Simulation summary

Formula; Space group; Theory; Product of resistivity and electron mean free path in the ab plane [10⁻¹⁶ Ω m²]; ρ × λ parallel to the c axis [10⁻¹⁶ Ω m²]
HfTiBS; #160; r²SCAN+rVV10; 11.71; 45.93